half-Heusler MgNiSb in F$\bar{4}$3m was studied in r²SCAN, where its density equals 6.19 g/cm³, its energy above competing phases equals -50 meV/atom, its cohesive energy equals 3.41 eV/atom and its states at Fermi level equals 0.48 per eV per atom.